monoclinic La4SiTe2S (P2/m) by r²SCAN+rVV10 → reflectivity at 450 nm 29 %, reflectivity at 550 nm 26 %, reflectivity at 633 nm 26 %, reflectivity at 650 nm 26 %
cubic BaNiAs (P2_13) by r2SCAN → electronic density of states at the Fermi level N(E_F) 0.45 per eV per atom
monoclinic CeSCl (P2_1/c) by r²SCAN+rVV10 → cerium site moment 0.98 μB
Y6BiAs3P2 (C2/m) by r²SCAN+rVV10 → Y 4d projected DOS at the Fermi level (states/eV per Y atom) 0.12, Bi 6s projected DOS at the Fermi level (states/eV per Bi atom) 0.00, Bi 6p projected DOS at the Fermi level (states/eV per Bi atom) 0.17, As 4s projected DOS at the Fermi level (states/eV per As atom) 0.00, As 4p projected DOS at the Fermi level (states/eV per As atom) 0.076, P 3p projected DOS at the Fermi level (states/eV per P atom) 0.058
orthorhombic Nb5Ru6Sb (Immm) by r2SCAN → average Bader volume of Nb 13.4 Å3, average Bader volume of Ru 17.8 Å3, average Bader volume of Sb 16.4 Å3
tetragonal Li2EuGeSe4 (I-42m) by r2SCAN → mean net atomic charge of Li from Bader analysis 0.89 e, mean net atomic charge of Eu from Bader analysis 1.51 e, mean net atomic charge of Ge from Bader analysis 1.05 e, mean net atomic charge of Se from Bader analysis -1.08 e
monoclinic Sr8Ga3N8 (C2/m) by r2SCAN → electronic density of states at the Fermi level N(E_F) 0.080 per eV per atom
D0a TiCu3 by r2SCAN → electronic density of states at the Fermi level N(E_F) 0.64 per eV per atom
V4Cr (R-3m) by r2SCAN → V 3d projected DOS at the Fermi level (states/eV per V atom) 1.03, Cr 3d projected DOS at the Fermi level (states/eV per Cr atom) 0.80
tetragonal VWMo2 (P4/mmm) by r2SCAN → electronic density of states at the Fermi level N(E_F) 0.42 per eV per atom
tetragonal CaMg2In4 (I4/mmm) by r2SCAN → mean net atomic charge of Ca from Bader analysis 1.37 e, mean net atomic charge of Mg from Bader analysis 1.43 e, mean net atomic charge of In from Bader analysis -1.06 e
cubic W3Mo (Fm-3m) by r2SCAN → stiffness coefficient c11 541 GPa, stiffness coefficient c12 193 GPa, stiffness coefficient c44 135 GPa